DFT results

formula	case	functional	remark	highest harmonic LVM wavenumber of the defect in a rigid host [1/cm]	Bader charge of that F [e]
interstitial F in amorphous In-Ga-Zn oxide (In:Ga:Zn = 3:1:1)	charge -1, as a fluoride ion, with F bonded to In at 2.17 Å, In at 2.29 Å, In at 2.35 Å	r²SCAN	a learned potential made the glass	414	-0.81